Calculations on a (010)-oriented BaCu2P4 surface in #70 (film thickness 7.5 Å) with r2SCAN+SOC yield an electronic density of states near the Fermi level (within about 0.2 eV) of 0.182 states/eV per atom.
With LDA, we obtain for the (001) surface of ScSbO4 in P21/c (13.2 Å film) a CBM depth below vacuum of 4.99 eV.
Calculations on the point defect In_Zn (site 1 of 5) in CdZn5SSe5 in #156 (on 1 of 15 sublattice sites) with r2SCAN+rVV10 (remark: doubtful: the moment doesn't fit the electron count, so bands are partly filled on this k-mesh) yield a calculated largest energy gap near the Fermi level of 1.297 eV and a calculated ε(lowest unoccupied) − ε(highest occupied) of 0.000 eV.
With r2SCAN+rVV10, we obtain for the point defect Vac_Ni⁰ (site 3 of 5) in VNi14Ge in #123 (32-atom cell, μi = μi(pure element)) (remark: doubtful) an energy of formation of 1.89 eV.